Computed values

When Al(N(CH₃)₂)3* → Al(N(CH₃)₂)2* + N(CH₃)₂* at the Al-terminated NiAl (100) surface is calculated with rev-vdW-DF2, the length of the breaking Al-N bond in the transition state is 3.28 Å, the imaginary frequency of the transition state (magnitude, rigid slab) is 73 cm⁻¹, the Bader charge on the adsorbate in the transition state (net) is -1.51 e and the ΔZPE‡ (forward) is -0.04 eV.

We ran rev-vdW-DF2 on the reaction Al(iPr-amd)I2* → AlI2* + iPr-amd* on Al/Cu-terminated η2-CuAl(001) (axes b < c < a) (iPr-amd: N,N'-diisopropylacetamidinate) and found that its length of the breaking Al-N bond in the transition state is 2.52 Å, its imaginary frequency of the transition state (magnitude, rigid slab) is 87 cm⁻¹, its Bader charge on the adsorbate in the transition state (net) is -0.88 e and its ΔZPE‡ (forward) is -0.03 eV.

When the ligand-loss step Al(dmap)(CH₃)₂* → Al(CH₃)₂* + dmap* on the Al-terminated (10-11) facet of Ni₂Al₃ (dmap: 1-dimethylamino-2-propoxide) is calculated with rev-vdW-DF2 (remark: the barrier may be too low, as DFT didn't follow the whole path; DFT didn't follow the whole path), the length of the breaking Al-N bond in the transition state is 2.95 Å, the imaginary frequency of the transition state (magnitude, rigid slab) is 80 cm⁻¹, the Bader charge on the adsorbate in the transition state (net) is -1.52 e and the ΔZPE‡ (forward) is -0.04 eV.

We ran rev-vdW-DF2 on the reaction Al(N(CH3)2)3* → Al(N(CH3)2)2* + N(CH3)2* on Al-terminated θ-CuAl2(001) precovered with 2.2 Me-amd per nm² (1.83 nm² cell, Me-amd: N,N'-dimethylacetamidinate) (remark: the layer has a lower arrangement that the search missed; the layer rearranges into a higher form than its reference, and a lower one may exist) and found that its length of the breaking Al-N bond in the transition state is 3.13 Å, its imaginary frequency of the transition state (magnitude, rigid slab) is 162 cm⁻¹, its Bader charge on the adsorbate in the transition state (net) is -1.46 e and its ΔZPE‡ (forward) is -0.04 eV.

When the reaction Al(N(CH3)2)(CH3O)* → Al(CH3O)* + N(CH3)2* on Al-terminated D023-ZrAl3(110) is calculated with rev-vdW-DF2, the length of the breaking Al-N bond in the transition state is 3.15 Å, the imaginary frequency of the transition state (magnitude, rigid slab) is 130 cm⁻¹, the Bader charge on the adsorbate in the transition state (net) is -1.33 e and the ΔZPE‡ (forward) is -0.05 eV.